Computed values

| compound | method | remark | Γ_hop per path for step descent at 25 °C [s⁻¹] | Γ_hop per path for step descent at 100 °C [s⁻¹] | Γ_hop per path for step descent at 250 °C [s⁻¹] | Γ_hop per path for step descent at 400 °C [s⁻¹] |
|---|---|---|---|---|---|---|
| single Ir adatom at a B-type step on Ir(111) with Sb in every other edge site | transition-state theory on r2SCAN+rVV10 | this method missed its lab check on barriers; the search for paths was incomplete; the adatom is metastable, as it's lower once it enters or rearranges the surface; a saddle lies slightly off the traced path; the added element's arrangement is assumed | 7.9e-07 | 0.0038 | 58 | 12000 |